{"compound": "rhombohedral Cu₂O₄Zn", "space_group": "No. 160", "method": "r2SCAN meta-GGA", "mean on site force constant (Cu) [N/m]": 257, "mean on site force constant (Zn) [N/m]": 179, "mean on site force constant (O) [N/m]": 179}
{"compound": "orthorhombic perovskite strontium tin oxide", "space_group": "No. 62", "method": "r2SCAN meta-GGA", "mean on site force constant (Sr) [N/m]": 114, "mean on site force constant (Sn) [N/m]": 428, "mean on site force constant (O) [N/m]": 183}
{"compound": "triclinic Ca₂CrN₃", "space_group": "No. 2", "method": "r2SCAN meta-GGA", "mean on site force constant (Ca) [N/m]": 112, "mean on site force constant (Cr) [N/m]": 667, "mean on site force constant (N) [N/m]": 238}
{"compound": "monoclinic Y₂NiMnO₆ (yttrium nickel manganite)", "space_group": "No. 14", "method": "r2SCAN+U", "mean on site force constant (Y) [N/m]": 218, "mean on site force constant (Ni) [N/m]": 220, "mean on site force constant (Mn) [N/m]": 468, "mean on site force constant (O) [N/m]": 196}
{"compound": "tetragonal Ba₂CuO₂Se", "space_group": "No. 123", "method": "r2SCAN meta-GGA", "mean on site force constant (Ba) [N/m]": 94, "mean on site force constant (Cu) [N/m]": 152, "mean on site force constant (O) [N/m]": 99, "mean on site force constant (Se) [N/m]": 61}
{"compound": "trigonal BiCaO₆Sb", "space_group": "No. 163", "method": "r2SCAN meta-GGA", "mean on site force constant (Ca) [N/m]": 99, "mean on site force constant (Bi) [N/m]": 498, "mean on site force constant (Sb) [N/m]": 564, "mean on site force constant (O) [N/m]": 207}
{"compound": "CsCl-type HfRu", "method": "r2SCAN meta-GGA", "mean on site force constant (Hf) [N/m]": 207, "mean on site force constant (Ru) [N/m]": 203}
{"compound": "monoclinic CaNiO₆Ru", "space_group": "No. 5", "method": "r2SCAN+U", "mean on site force constant (Ca) [N/m]": 90, "mean on site force constant (Ni) [N/m]": 529, "mean on site force constant (Ru) [N/m]": 495, "mean on site force constant (O) [N/m]": 210}
{"compound": "triclinic BaGa₂GeS₆ (BGGS)", "space_group": "No. 1", "method": "r2SCAN meta-GGA", "mean on site force constant (Ba) [N/m]": 27, "mean on site force constant (Ga) [N/m]": 193, "mean on site force constant (Ge) [N/m]": 273, "mean on site force constant (S) [N/m]": 143}
{"compound": "monoclinic Ca₂N₂S", "space_group": "No. 15", "method": "r2SCAN meta-GGA", "mean on site force constant (Ca) [N/m]": 96, "mean on site force constant (N) [N/m]": 351, "mean on site force constant (S) [N/m]": 100}
{"compound": "AgBiO2", "space_group": "P21/m", "method": "r2SCAN+rVV10", "mean on site force constant (Ag) [N/m]": 150, "mean on site force constant (Bi) [N/m]": 199, "mean on site force constant (O) [N/m]": 152}
{"compound": "hexagonal MnNd₄OSe₆", "space_group": "No. 186", "method": "r2SCAN meta-GGA", "mean on site force constant (Nd) [N/m]": 121, "mean on site force constant (Mn) [N/m]": 57, "mean on site force constant (O) [N/m]": 135, "mean on site force constant (Se) [N/m]": 90}
{"compound": "monoclinic CuInSSe", "space_group": "No. 9", "method": "r2SCAN meta-GGA", "mean on site force constant (Cu) [N/m]": 57, "mean on site force constant (In) [N/m]": 140, "mean on site force constant (Se) [N/m]": 128, "mean on site force constant (S) [N/m]": 139}
{"compound": "NaCl-type lutetium monobismuthide", "method": "r2SCAN+rVV10", "mean on site force constant (Lu) [N/m]": 92, "mean on site force constant (Bi) [N/m]": 112}
{"compound": "Ca2NiCoSi4O12", "space_group": "C2", "method": "r2SCAN+U", "mean on site force constant (Ca) [N/m]": 130, "mean on site force constant (Ni) [N/m]": 197, "mean on site force constant (Co) [N/m]": 188, "mean on site force constant (Si) [N/m]": 727, "mean on site force constant (O) [N/m]": 319}
{"compound": "tetragonal ordered Mg₀.₅Hg₀.₂₅Cd₀.₂₅S", "space_group": "No. 121", "method": "r2SCAN meta-GGA", "mean on site force constant (Mg) [N/m]": 109, "mean on site force constant (Hg) [N/m]": 70, "mean on site force constant (Cd) [N/m]": 97, "mean on site force constant (S) [N/m]": 123}